Compound, Space group, observed, Method, Remark, Formation energy [eV/atom]
Ba2TiMoO6, "Fm-3m, cubic", -, optB88-vdW, -, -3.28
ordered Sr0.5Ca0.5SnO3, "P4/mmm, tetragonal", -, DFT (PBE), -, -2.12
ordered PbS0.8Se0.2, "I-4m2, tetragonal", -, SCAN, doubtful: it includes the strain energy of another functional's geometry, -0.37
Y8O8STe3, "P4/mmm, tetragonal", -, DFT (PBEsol), -, -3.09
Mn2FeCo, "Pmm2, orthorhombic", -, DFT-LDA, doubtful: it includes the strain energy of another functional's geometry, -0.06
MoB2, "P6_3/mmc, hexagonal", "MoB2 (hexagonal, P6/mmm): formation enthalpy = -96.3 kJ/mol (298 K)", DFT (PBEsol), doubtful: it includes the strain energy of another functional's geometry, -0.37
Ga6S7, "P2_1/m, monoclinic", -, DFT (PBE), doubtful: it includes the strain energy of another functional's geometry, -0.53
ordered In0.5Ga0.5As0.25Sb0.75, "R3m, rhombohedral", -, PET-OMAD-S (machine-learned potential), -, -0.09
TaTiRu2, "P4/mmm, tetragonal", -, DFT (PBEsol), -, -0.55
LiAlHf2O6, "Pmm2, orthorhombic", -, MACE-MPA-0 (machine-learned potential), -, -3.06
rock salt GeC, "Fm-3m, cubic", -, DFT (PBE), -, 1.21
Ga2AlAs2Sb, "P3m1, trigonal", -, r2SCAN meta-GGA, -, -0.39